CH₃NH* fragmentation step giving CH₃* + NH* on a NiAl(110) slab with an Al/Ni mixed termination by rev-vdW-DF2 → C-N distance in the transition state (breaking bond) 1.98 Å, magnitude of the transition state's imaginary frequency (rigid slab) 585 cm-1, net Bader charge on the adsorbate in the transition state -1.10 e, zero-point correction to the forward barrier -0.12 eV
gaseous RhF5, name: rhodium pentafluoride by B2GP-PLYP-D3(BJ)//ωB97X-D3(BJ) → electronic energy of the quintet relative to the triplet 0.45 eV
Rh (Fm-3m), interstitial F by PBEsol + defect scattering theory → residual resistivity in the dilute limit 4.19 μΩ cm per at.%
short-circuited TiN(111)/Hf₀.₅Zr₀.₅O₂(001)/TiN(111) capacitor with a polar Pca2_1 film and Ti-terminated electrodes, 8-cation-layer single-domain film, chemically ordered alloy, rock-salt TiN electrodes strained to match it, abrupt interfaces, polarization relative to cubic fluorite, O-enriched top interface (1/2 atom added per outermost cation), polarized toward the bottom electrode by r2SCAN+rVV10 (remark: not checked against measurements; the film became distorted at an interface; the reference film became distorted at an interface; includes any change in the interface's reconstruction) → energy change from the stoichiometric interface (relative to O2 at 0 K, uncorrected) -5.72 eV per O added
fluorite-type lutetium dihydride (#225), relaxed using the r2SCAN functional by r2SCAN + spin-orbit coupling + Boltzmann transport with a constant mean free path (remark: not checked against measurements) → transverse orbital magnetoresistance Δρ/ρ (averaged over three axes, with field times mean free path at 100 T nm) 0.055 %, transverse orbital magnetoresistance Δρ/ρ (averaged over three axes, with field times mean free path at 1000 T nm) 4.8 %, longitudinal orbital magnetoresistance Δρ/ρ (averaged over three axes, with field times mean free path at 100 T nm) 0.058 %, longitudinal orbital magnetoresistance Δρ/ρ (averaged over three axes, with field times mean free path at 1000 T nm) 4.8 %
aluminum nitride (#216), slip by 1/2[11̄0] on the (110) plane by r²SCAN (remark: not checked against measurements) → unstable stacking fault energy (relaxed only along the normal) 3508 mJ/m², fraction of the slip at the energy's maximum (relaxed only along the normal) 0.5, greatest restoring stress (relaxed only along the normal) 36.71 GPa
NH₂* on TiSi₂(131) (C54 phase, Si/Ti termination, cell with a < b < c) by optB88-vdW//rev-vdW-DF2 (remark: the same calculation in rev-vdW-DF2 missed its lab check) → formation energy (against NH3(g) and H2(g)) -1.15 eV
polar Pca2₁ ZrO₂ with cation-site fractions of 3.12% Gd and 3.12% Nb, zero external stress, one special quasi-random Zr₃₀GdNbO₆₄ cell, domain-wall-free switching with interchange of the spacer and polar layers by GGA-PBEsol (remark: the same calculation in r2SCAN+rVV10 missed its lab check; another path to the same state is lower; real films switch at far lower fields) → intrinsic coercive field from the path's steepest slope (forward) 14.1 MV/cm, intrinsic coercive field from the path's steepest slope (backward) 13.0 MV/cm
gaseous SnMe2(NH2), name: amidodimethyltin by ωB97M-V//ωB97X-D3(BJ) → Sn 5p share of the extra electron's orbital in the relaxed anion 50 %, Sn 5s share of the extra electron's orbital in the relaxed anion 23 %, C 2p share of the extra electron's orbital in the relaxed anion 12 %, H 1s share of the extra electron's orbital in the relaxed anion 6 %, root-mean-square radius of the extra electron's orbital in the relaxed anion 2.1 Å
HCOOH on Cl-precovered Mo(110) (8.9 Cl/nm²), cell cross-section 1.12 nm^2 by r2SCAN+rVV10//rev-vdW-DF2 (remark: the same calculation in rev-vdW-DF2 missed its lab check on clean surfaces) → adsorption energy (negative if bound) -0.29 eV
germanium (#227), slip by 1/6[112̄] on the (111) plane, glide-set plane neighbouring an intrinsic fault, as for twin growth by PBEsol on r2SCAN geometries (remark: not checked against measurements) → unstable stacking fault energy (relaxed only along the normal, relative to the perfect crystal) 1509 mJ/m², fault energy after the whole slip (relaxed only along the normal, relative to the perfect crystal) 63.7 mJ/m²
gas-phase dissociation WCl5(NHMe) → WCl4(NHMe) + Cl by B2GP-PLYP-D3(BJ)//ωB97X-D3(BJ) (remark: not checked against measurements) → bond dissociation energy at 0 K 2.24 eV